Computed values

[DFT (PBEsol)] Cs2PdCdBr6 (I4/mmm) (remark: doubtful: two programs disagree under PBEsol): reflectance at 589 nm = 21.36 %
[r2SCAN meta-GGA] Al2 Mg1 Si1 Zn1 (I4mm, #107), uniaxially strained by +3% along [110]: reflectance at 589 nm = 55.95 %, refractive index at 589 nm = 5.501, extinction coefficient at 589 nm = 2.772, refractive index at 193 nm = 0.368, extinction coefficient at 193 nm = 2.261
[DFT (PBEsol)] Po1 S2 Sn6 Te3 (C2/m, #12): reflectance at 589 nm = 72.61 %, refractive index at 589 nm = 3.559, extinction coefficient at 589 nm = 5.585, refractive index at 193 nm = 1.260, extinction coefficient at 193 nm = 1.961
[r2SCAN+rVV10] Hg1 Se1 Sn1 Te1 (P6₃mc, #186), at 3 GPa: reflectance at 589 nm = 38.08 %, refractive index at 589 nm = 3.692, extinction coefficient at 589 nm = 1.355, refractive index at 193 nm = 1.362, extinction coefficient at 193 nm = 2.178
[rSCAN] Al2 Hg5 (I4/mmm, #139), at 2.5 GPa: reflectance at 589 nm = 87.31 %, refractive index at 589 nm = 1.378, extinction coefficient at 589 nm = 6.146, refractive index at 193 nm = 0.290, extinction coefficient at 193 nm = 1.458
[DFT-LDA] Bi1 Li1 O2 (P4/nmm, #129): reflectance at 589 nm = 20.91 %, refractive index at 589 nm = 2.580, extinction coefficient at 589 nm = 0.482, refractive index at 193 nm = 1.724, extinction coefficient at 193 nm = 1.462
[r2SCAN meta-GGA] MgHg5SeTe5 (P3m1), -2.25% uniaxial strain along [1-100] (remark: doubtful: the k-mesh, or the interpolation on it, may be too coarse): reflectance at 589 nm = 36.31 %, refractive index at 589 nm = 3.392, extinction coefficient at 589 nm = 1.419
[DFT (PBEsol)] Fe4 Ga1 Ti3 (P4/mmm, #123), biaxially strained by +4.5% in the (001) plane: reflectance at 589 nm = 59.29 %, refractive index at 193 nm = 1.241
[r2SCAN meta-GGA] HfTaGe (P4/nmm): reflectance at 589 nm = 51.45 %, refractive index at 589 nm = 3.281, refractive index at 193 nm = 2.211, extinction coefficient at 193 nm = 2.305
[DFT (PBEsol)] Pt4 Si3 Sr2 (I4̄m2, #119), biaxially strained by -1% in the (100) plane: reflectance at 589 nm = 50.53 %, refractive index at 589 nm = 2.733, extinction coefficient at 589 nm = 2.857, refractive index at 193 nm = 1.524, extinction coefficient at 193 nm = 1.547
[MS0] Si2 V1 (Pnma, #62): reflectance at 589 nm = 44.06 %, refractive index at 589 nm = 4.314, extinction coefficient at 589 nm = 1.616, refractive index at 193 nm = 1.979, extinction coefficient at 193 nm = 3.910; vs measured: Si2 V1 (P6222): refractive index 3.849
[DFT (PBEsol)] C2 Cu2 N2 O1 Se1 (P3m1, #156): reflectance at 589 nm = 16.60 %, refractive index at 589 nm = 2.374, extinction coefficient at 589 nm = 0.057, refractive index at 193 nm = 1.734, extinction coefficient at 193 nm = 0.687
[AM05] C1 W2 (P3̄1m, #162): reflectance at 589 nm = 52.82 %, refractive index at 589 nm = 3.439, extinction coefficient at 589 nm = 3.075, refractive index at 193 nm = 2.166, extinction coefficient at 193 nm = 2.340
[DFT (PBEsol)] Al3 Hf1 Pd4 (R3̄m, #166): reflectance at 589 nm = 57.21 %, refractive index at 589 nm = 2.450, extinction coefficient at 589 nm = 3.317, extinction coefficient at 193 nm = 1.989
[OFR2] CePtSi (I41md), at 3 GPa: reflectance at 589 nm = 56.16 %, refractive index at 589 nm = 2.428, extinction coefficient at 589 nm = 3.225, refractive index at 193 nm = 1.524, extinction coefficient at 193 nm = 1.933
[HSE06 hybrid DFT] LaScAl2O6 (P-3m1): reflectance at 589 nm = 9.999 %, refractive index at 589 nm = 1.925, extinction coefficient at 589 nm = 0.000, refractive index at 193 nm = 2.497, extinction coefficient at 193 nm = 0.425
[MGGAC] Al1 Ru6 Ti1 (Pmm2, #25): reflectance at 589 nm = 66.82 %, refractive index at 589 nm = 4.233, extinction coefficient at 589 nm = 4.863, refractive index at 193 nm = 0.895, extinction coefficient at 193 nm = 2.572
[r2SCAN meta-GGA] As2 W1 (C2/m, #12), (100) biaxial strain, ε_∥ = +2.4%, ε_⊥ = 0: reflectance at 589 nm = 46.68 %, refractive index at 589 nm = 4.337, extinction coefficient at 589 nm = 2.013, refractive index at 193 nm = 1.719, extinction coefficient at 193 nm = 2.984
[SCAN] Fe2 Si1 (P6̄2m, #189): reflectance at 589 nm = 58.34 %, refractive index at 589 nm = 3.053, extinction coefficient at 589 nm = 3.590, refractive index at 193 nm = 2.027, extinction coefficient at 193 nm = 2.199
[DFT (PBEsol)] Co1 Cr2 Ir2 Ni1 (Pm, #6): reflectance at 589 nm = 70.22 %, refractive index at 589 nm = 4.250, extinction coefficient at 589 nm = 5.434, refractive index at 193 nm = 0.995, extinction coefficient at 193 nm = 2.352
[DFT (PBEsol)] SrNiHgGa2 (P4/mmm): reflectance at 589 nm = 55.86 %, refractive index at 589 nm = 2.776, extinction coefficient at 589 nm = 3.301, refractive index at 193 nm = 0.921, extinction coefficient at 193 nm = 1.856
[TPSS] Hf1 In5 Rh1 (P4/mmm, #123), at 2 GPa: reflectance at 589 nm = 54.41 %, refractive index at 589 nm = 3.240, extinction coefficient at 589 nm = 3.232, refractive index at 193 nm = 0.823, extinction coefficient at 193 nm = 2.468
[DFT (PBEsol)] Ca1 Ir1 Sn2 (Cmcm, #63): reflectance at 589 nm = 50.17 %, refractive index at 589 nm = 3.256, extinction coefficient at 589 nm = 2.833, refractive index at 193 nm = 1.416, extinction coefficient at 193 nm = 2.301
[HSE06 hybrid DFT] Cu3 K1 Li1 Na1 P2 (R3m, #160) (remark: doubtful): reflectance at 589 nm = 41.03 %, extinction coefficient at 589 nm = 1.173
[r2SCAN meta-GGA] Al1 B2 N2 Sb1 (P3m1, #156), keeping the AlB₂N₂As lattice: reflectance at 589 nm = 15.99 %, refractive index at 589 nm = 1.657, extinction coefficient at 589 nm = 0.911, refractive index at 193 nm = 2.556, extinction coefficient at 193 nm = 1.254
[DFT (PBEsol)] Ge1 S2 Se2 Zn3 (Cmmm, #65): reflectance at 589 nm = 39.34 %, refractive index at 589 nm = 3.509, extinction coefficient at 589 nm = 1.675, refractive index at 193 nm = 1.151, extinction coefficient at 193 nm = 2.071
[r2SCAN meta-GGA] Al1 Co2 Cu1 Ga1 Ti1 (Amm2, #38): reflectance at 589 nm = 49.76 %, refractive index at 589 nm = 4.028, extinction coefficient at 589 nm = 2.606, refractive index at 193 nm = 1.564, extinction coefficient at 193 nm = 2.375
[r2SCAN meta-GGA] Co1 Fe1 Sc4 (P4/mmm, #123): reflectance at 589 nm = 48.57 %, refractive index at 589 nm = 3.447, extinction coefficient at 589 nm = 2.652, refractive index at 193 nm = 0.902, extinction coefficient at 193 nm = 1.909
[SCAN] Au1 Ru1 Ti4 (P4/mmm, #123), uniaxially strained by +3.6% along [001]: reflectance at 589 nm = 58.85 %, refractive index at 589 nm = 3.849, extinction coefficient at 589 nm = 3.728, refractive index at 193 nm = 1.218, extinction coefficient at 193 nm = 2.468
[MS-PBEl] Nb2 Ni5 Pd5 (Pmmm, #47): reflectance at 589 nm = 62.77 %, refractive index at 589 nm = 4.256, extinction coefficient at 589 nm = 4.255, refractive index at 193 nm = 1.034, extinction coefficient at 193 nm = 2.060
[r2SCAN meta-GGA] Fe1 P1 Ta4 (P4/mcc, #124), biaxially strained by -1.2% in the (001) plane: reflectance at 589 nm = 53.62 %, refractive index at 589 nm = 4.223, extinction coefficient at 589 nm = 3.024, refractive index at 193 nm = 1.901, extinction coefficient at 193 nm = 2.345
[r2SCAN meta-GGA] As1 Ga2 In1 N1 P1 (Pm, #6): reflectance at 589 nm = 28.70 %, refractive index at 589 nm = 3.266, refractive index at 193 nm = 1.721, extinction coefficient at 193 nm = 2.453